Task: estimate the r²SCAN ΔSCF on r²SCAN+rVV10 geometries result for a surface O atom (bonded to 5 La; 3.3 Å below the adsorbate-free surface's top heavy atom) beside the adsorbed product of the step O-H* + AlMe3 → O-AlMe2* + CH4 on hydroxylated hexagonal La2O3(0001) (10.0 OH/nm²) (at a coverage of 0.83/nm²) (remark: its lab check passed, but had no case like this; one of several forms of this termination; the surface is metastable, as it has a lower form; the substrate's O line converged slowly; the product may have lower forms).
Answer: initial-state term of ΔE_B(O 1s) relative to the substrate line -0.31 eV

Task: estimate the rev-vdW-DF2 result for an ordered monolayer of the thiol C6HF5S (R-SH → RS* + ½ H2, R = pentafluorophenyl) on clean Al(111) (coverage 3.63 molecules nm⁻², 2 per surface cell) (remark: this kind of calculation missed its lab check; such changes were mostly too negative; a thicker slab binds a little more weakly).
Answer: work function change upon coating 0.88 eV

Task: estimate the rev-vdW-DF2 result for an ordered monolayer of the carboxylic acid C12H22O2 (R-COOH → RCOO* + ½ H2, R = undec-10-enyl) on clean Au(111) (coverage 5.49 molecules nm⁻², 2 per surface cell) (remark: not checked against measurements; without the herringbone reconstruction).
Answer: SAM formation energy per molecule vs the unfunctionalized surface and gas-phase precursor (negative if exothermic) -0.62 eV, area-normalized reaction energy with respect to the uncoated substrate and the vapor (negative values favorable) -3.4 eV/nm² and surface work function prior to functionalisation 5.47 eV

Q: What does rev-vdW-DF2 give for Ni(iPr-dad)2 adsorbed on Ni/Si-terminated NiSi(111) precovered with 3.9 I per nm² (1.54 nm² cell, iPr-dad: 1,4-diisopropyl-1,4-diazabutadiene)?
A: The longest carbon-carbon bond length in the adsorbate is 1.53 Å, the longest Ni-N bond length in the adsorbate is 1.90 Å and the longest C-N bond length in the adsorbate is 1.48 Å.